Simulation summary

Within RPBE, the He_i defect in Co [Fm-3m, cubic] (FM, lowest-energy site, He coordinated by 4 Co) is found to have a q_Bader(He) of -0.12 e, a He Bader volume of 3.7 Å³, a local magnetic moment on He of 0.02 μB and a total magnetic moment difference M_defect − M_perfect of -0.5 μB.
One He atom in amorphous LaAlO3 (at one cell's lowest site, centred 2.38 Å from the nearest atom of the undisturbed glass, closest contact He to O 2.55 Å, at rest) was studied in r2SCAN+rVV10 (remark: a learned potential made the glass), where its Bader effective charge of helium equals -0.03 e, its largest single-atom displacement of the glass network equals 0.17 angstrom and its strain energy stored in the glass equals 0.04 eV.